At the PBEsol level, the band of the Si-O stretch of O bonded to Mo and Si (mixed with the Mo-O stretch of O bonded to Mo and Si; one mode per cell) at the reacting site after the step O-MoOCl3* + NH3 → O-MoOCl2(NH2)* + HCl (earlier: MoOCl4 binds at O-H and loses Cl as HCl) on hydroxylated (101) face of α-cristobalite SiO2 with 4.9 OH nm⁻² present as single silanols (1.6 nm² cell) (remark: not checked against measurements; the product may have lower forms; rough, from few k-points) shows an I_IR per cell (in-plane, x + y) of 150 km/mol.